DFT results

Q: What does GGA-PBE give for a substitutional Te impurity at the Se site (Te<sub>Se</sub>) in sulvanite copper niobium selenide (1 out of 16)?
A: The lattice constant a is 5.750 Å, the mean distance from the doped site to its 4 nearest neighbours is 2.619 Å and the change in volume per atom is 0.914 %.

Q: What does optB88-vdW give for a substitutional Bi impurity at the W site (Bi<sub>W</sub>) in MoWS<sub>2</sub>Te<sub>2</sub> [No. 156] (1 out of 4) (remark: doubtful: it includes the strain energy of another functional's geometry)?
A: The substitution energy is 3.7 eV.

Task: estimate the GGA-PBE result for Sr<sub>2</sub>H<sub>3</sub>NO<sub>6</sub> [No. 189].
Answer: calculated band gap 2.8 eV

Q: What does PBE+D3 give for the (110) surface of orthorhombic tridymite (silica) [No. 20] (13.2 Å thick layer)?
A: The surface energy is 1.9 J/m².
In experiments on SiO2 (phase not stated), the mean surface energy is 0.287 J/m² (surface free energy in vacuo).

Q: What does GGA-PBEsol give for Hf3ZrGa2 [Fmm2]?
A: The density of states within about 0.4 eV of the Fermi level is 0.929 states/eV per atom and the energy of mixing from Zr2Ga and Hf2Ga in the I4/mcm structure is 1.215 meV/atom.

Task: estimate the PET-OMat-S (machine-learned potential) result for AlSc<sub>3</sub>Y<sub>2</sub>N<sub>6</sub> [No. 47].
Answer: formation energy -1.6 eV per atom

Q: What does PET-OMat-S (machine-learned potential) give for a neutral S-on-Ge antisite (S<sub>Ge</sub>) (next to 1 S and 2 Se) in a sheet of ordered GeS<sub>0.5</sub>Se<sub>0.5</sub> (32-atom host supercell, chemical potentials taken from the elemental phases) (remark: doubtful: it relaxed to a cell whose proportions differ from the given one's by over 8%)?
A: The formation energy is 1.6 eV.

Task: estimate the r²SCAN result for the (0001) hexagonal gadolinium oxide surface (17.3 Å thick layer).
Answer: ionization potential 6.1 eV

Task: estimate the LAK result for a substitutional Bi impurity at the Co site (Bi<sub>Co</sub>) in Ni<sub>2</sub>CoS<sub>4</sub> [No. 141] (1 out of 4) (remark: doubtful: it includes the strain energy of another functional's geometry).
Answer: substitution energy -0.1 eV

Q: What does r²SCAN give for a substitutional Sn impurity at the Bi site (Sn<sub>Bi</sub>) in BiNa<sub>3</sub>O<sub>4</sub> [No. 13] (1 out of 4)?
A: The net spin moment of the cell is 1 μB and the largest spin moment on one atom is 0.408 μB.

Q: What does GGA-PBEsol give for In<sub>3</sub>Sc<sub>6</sub>Y<sub>6</sub>SiN<sub>14</sub> [No. 8] (remark: doubtful: the moment doesn't fit the electron count, so bands are partly filled on this k-mesh)?
A: The largest spin moment on one atom is 0.159 μB.

Task: estimate the GGA-PBEsol result for the (11-20) hexagonal-diamond germanium surface (H-terminated 6.0 Å slab).
Answer: ionization potential 5.0 eV

Task: estimate the LDA result for a substitutional Pd impurity at the Co site (Pd<sub>Co</sub>) in Co<sub>2</sub>YB<sub>2</sub> [No. 139] (1 out of 10).
Answer: density of states within about 0.4 eV of the Fermi level 0.384 states/eV per atom

Q: What does GGA-PBE give for the (100) MoTa surface [No. 65] (6.5 Å thick layer)?
A: The mean distance to the nearest neighbour is 2.651 Å, the distance between the film's outermost nuclei is 4.716 Å and the shortest distance between two atoms is 2.633 Å.

Q: What does GGA-PBEsol give for RhCuF8 [Imm2]?
A: The net magnetic moment is 0.2 μB per atom.

Task: estimate the GGA-PBEsol result for the (010) Ga<sub>2</sub>Al<sub>2</sub>P<sub>2</sub>AsSb surface [No. 8] (8.0 Å thick layer).
Answer: ionization potential 5.2 eV

Task: estimate the PBE+D3(BJ) result for the (11-20) Mg<sub>2</sub>AsI surface [No. 160] (8.8 Å thick layer) (remark: doubtful: it includes the strain energy of another functional's geometry).
Answer: surface energy 0.4 J/m²

Task: estimate the GGA-PBE result for the (100) NbTiB<sub>2</sub> surface [No. 31] (6.2 Å thick layer).
Answer: work function 3.9 eV

Task: estimate the LDA result for ZrTiN2 [R-3m].
Answer: density of states within about 0.2 eV of the Fermi level 0.376 states/eV per atom

Task: estimate the GGA-PBEsol result for the (11-20) ordered Ge<sub>0.25</sub>Si<sub>0.75</sub> surface [No. 160] (H-terminated 3.9 Å slab).
Answer: ionization potential 5.0 eV

Q: What does GGA-PBE give for the (110) surface of NbNO [I41md] (5.6 Å film)?
A: The mean distance to the nearest neighbour is 1.878 Å, the distance between the film's outermost nuclei is 4.792 Å and the shortest distance between two atoms is 1.838 Å.

Q: What does LDA give for PbHgO<sub>3</sub> [No. 167]?
A: The calculated gap between filled and empty levels is 0.000 eV.

Task: estimate the r²SCAN+D3(BJ) result for the (11-20) CuLiClBr surface [No. 156] (11.6 Å thick layer).
Answer: electron affinity 2.8 eV

Task: estimate the WC result for rock-salt HfC [Fm-3m].
Answer: density of states within about 0.2 eV of the Fermi level 0.142 states/eV per atom